DFT results

As1 O8 P1 Tl6 (space group P3, trigonal) by TASK (remark: doubtful) => effective mass of electrons 0.51 m_0
Ba1 Ge1 Li2 O4 (space group I-42m, tetragonal) by DFT (PBEsol) => effective mass of electrons 0.45 m_0
Mg2VI6 (space group C2/m) by HSE06+D3(BJ) (remark: doubtful) => effective mass of electrons 0.59 m_0
Cs2AsP2 (space group C2/m) by r2SCAN meta-GGA => effective mass of electrons 0.60 m_0